{"formula": "gaseous SiF3(dmp)", "case": "name: (3-dimethylaminopropyl)trifluorosilane", "xc": "G0W0@ωB97X-D3(BJ)//ωB97X-D3(BJ)", "remark": "not checked against measurements", "binding energy of occupied level 29, counted from the highest, with levels of like energy grouped [eV]": 36.7}